{"formula": "PdNi3GeSi3", "sg": "R3", "case": "neutral Ni vacancy, 32-atom cell, from the pure elements", "xc": "r²SCAN", "formation energy [eV]": 0.62}
{"formula": "chalcopyrite ZnSiAs₂", "case": "point defect Mn_Zn, 1/10 substitution", "xc": "MACE-MPA-0 (machine-learned potential)", "substitution energy [eV]": 0.72}
{"formula": "Cd₄HgS₃Te₂", "sg": "Cm, monoclinic", "case": "point defect P_Te (site 1 of 2), 1/6 substitution", "xc": "HSE06", "substitution energy [eV]": 1.60}
{"formula": "Co3NiSi8", "sg": "P4/mmm", "case": "As substituting for Si (next to 2 Co and 2 Ni), 1 in 32", "xc": "PBEsol", "substitution energy [eV]": 0.95}